Calculations on a 2D form of niobium(IV) selenide (NbSe₂) (+2.4% equibiaxial in-plane strain) with r2SCAN yield a work function of 5.78 eV.